Fe2Na2Se3S (space group C2) was studied in HSE06, where its E_g^HSE06 equals 2.16 eV.
Ir2Ba3O9 (space group R-3m) was studied in HSE06, where its E_g^HSE06 equals 1.97 eV.
Within HSE06, orthorhombic TcSrO3 is found to have an E_g^HSE06 of 2.68 eV.
RuMnNaBr6 (space group P312) was studied in HSE06, where its E_g^HSE06 equals 1.63 eV.
CoCuF6 (space group C2/m) was studied in HSE06, where its E_g^HSE06 equals 3.05 eV.
Sr2MnO4H (space group P21) was studied in HSE06, where its E_g^HSE06 equals 1.08 eV.
Within HSE06, Fe2Mn3LiS6 (space group C2) is found to have an E_g^HSE06 of 1.37 eV.
Within HSE06, EuMg(CO3)2 (space group R32) is found to have an E_g^HSE06 of 3.38 eV.
FeBi2LiS5 (space group P2/m) was studied in HSE06, where its E_g^HSE06 equals 1.40 eV.
Experiment gives Fe2O3 (R-3c) a band gap of 2.1 eV (300 K). Fe2O3 (space group Cmc21) was studied in HSE06, where its E_g^HSE06 equals 4.15 eV.
Within HSE06, Fe2Na3O5 (space group P1) is found to have an E_g^HSE06 of 1.54 eV.
Ni2Ba6O9 (space group I4/m) was studied in HSE06, where its E_g^HSE06 equals 3.12 eV.